When Fe10CoNi (P-1) is calculated with DFT (PBEsol) (remark: doubtful: it relaxed to a cell whose proportions differ from the given one's by over 8%), the density of states within about 0.4 eV of the Fermi level is 0.915 states/eV per atom, the spin polarisation near the Fermi level is -8.24 %, the shear modulus (Hill average) is 90.15 GPa, the Young's modulus (Hill average) is 232.7 GPa, the highest zone-centre vibration of the computed cell is 319.9 cm⁻¹ and the largest spin moment on one atom is 2.508 μB.
When Ru6RhAl7 (P4/mmm) is calculated with PET-OMat-S (machine-learned potential), the formation energy is -0.70 eV per atom.
When a lithium dopant on a platinum site in L12 Pt3Ag (doped with 16.7% lithium) is calculated with DFT (PBEsol), the density of states within about 0.4 eV of the Fermi level is 0.675 states/eV per atom.
We ran DFT (PBEsol) on Sc5IrIn4 (P4/mmm) and found that its bulk modulus is 83 GPa.
We ran r²SCAN+SOC on a neutral Sc interstitial in Sc2ZrS3 (P63/mmc) (36-atom cell) and found that its density of states within about 0.4 eV of the Fermi level is 0.490 states/eV per atom.
When a (110) slab of MgSc2Pd3 (P4/mmm) (9.3 Å thick film) is calculated with HSE06 hybrid DFT, the computed band gap is 0.00 eV.
When a (110) slab of Ti5WMn4 (P4/mmm) (6.3 Å thick film) is calculated with DFT (PBEsol), the surface energy is 2.71 J/m².
When a (001) slab of scandium monogermanide (ScGe) (Pnma) (5.4 Å thick film) is calculated with r²SCAN+SOC, the surface energy is 1.65 J/m².
We ran r²SCAN+D3(BJ) on P substituting for Te (site 1 of 2) in Zr3SSe3Te2 (P3m1) (1 in 8) and found that its lattice constant a is 3.806 Å, its lattice constant c is 19.00 Å, its mean distance from the doped site to its 3 nearest neighbours is 2.551 Å and its change in volume per atom is -1.191 %.
We ran HISS on the (010) surface of BaAg2GeS4 (I222) (10.3 Å film) (remark: doubtful: it includes the strain energy of another functional's geometry) and found that its surface energy is 0.31 J/m².
When a (100) slab of copper(II) tantalate (CuTa2O6) (P-1) (14.6 Å thick film) is calculated with LDA+U (remark: not the ground state), the largest spin moment on one atom is 0.669 μB.
We ran SevenNet-0 (machine-learned potential) on a manganese dopant on a ruthenium site (site 1 of 2) in TiTaRu2 (Cmmm) (1 out of 12) and found that its substitution energy is 0.53 eV.
When MnCr2WO8 (Cmmm) is calculated with HLE17, the net magnetic moment is 0.75 μB per atom.
We ran r²SCAN+D3(BJ)-ATM on an arsenic dopant on a zinc site in zinc metagermanate (ZnGeO3) (Pnma) (1 out of 8) and found that its computed widest gap near the Fermi level is 1.922 eV and its computed gap between filled and empty levels is 0.000 eV.
We ran EAM (force field) on W2Mo8AlNi (P-1) and found that its shear modulus (Hill average) is 102.3 GPa, its Young's modulus (Hill average) is 265.7 GPa, its highest zone-centre vibration of the computed cell is 317.7 cm⁻¹, its energy of mixing from WMo4Al and WMo4Ni in the C2/m structure is 0.979 meV/atom, its Poisson's ratio (Hill average) is 0.299 and its longitudinal speed of sound in a polycrystal is 5.735 km/s.
We ran HSE06 hybrid DFT on a phosphorus dopant on a selenium site (site 1 of 2) in TiSn3S4Se4 (C2) (1 out of 8) (remark: doubtful: the cell isn't fully relaxed) and found that its computed widest gap near the Fermi level is 0.527 eV and its computed gap between filled and empty levels is 0.000 eV.